DFT results

Formula  Space group  Case  Method  Remark  Result
diamond cubic Si  Fd-3m  interstitial B, charge -1, C1 but nearly Cs symmetry, local vibrational mode: the 2nd highest of 3, mainly a stretch of Si-B  RPBE at r2SCAN's lattice  -  ω_harm (64-site cell, 1 k-point) 594 1/cm
α-cristobalite SiO₂(101) slab bearing 4.9 single silanols (≡Si-OH) per square nanometer of surface  -  gain peak (mostly the O-H stretch of OH bonded to Hf) in the infrared difference spectrum (after less before, reacting groups only, field normal to the surface, 20 cm-1 line width) of the step Hf-O-H* + SiH3(NiPr2) → Hf-O-SiH3* + HNiPr2 (earlier: HfCl4 binds at O-H and loses Cl as HCl, then H2O replaces the grafted group's Cl with OH, releasing HCl (three times)), in-plane cell area of 1.6 nm²  r2SCAN+rVV10  such values missed their lab check in r2SCAN+rVV10; the product may have lower forms  ν̃_harm 3820 1/cm